Simulation summary

According to RPBE + transition-state theory with r2SCAN vibrations, the Al-Mo compound Al8Mo3 (C2/m, No. 12) (0.2 at.% Mo-rich, unit cell with β = 101°) (remark: the same calculation in r2SCAN missed its lab check on diffusion in compounds; a lower path may exist) has an Ea of Mo net-transport diffusivity (not tracer) at 300 °C, ∥ c of 2.63 eV, a log10 of the mass-transport (non-tracer) diffusion coefficient of Mo along the c axis in cm²/s at 100 °C of -40.2, a log10 of the mass-transport (non-tracer) diffusion coefficient of Mo along the c axis in cm²/s at 300 °C of -27.8 and a log10 of the mass-transport (non-tracer) diffusion coefficient of Mo along the c axis in cm²/s at 400 °C of -24.3.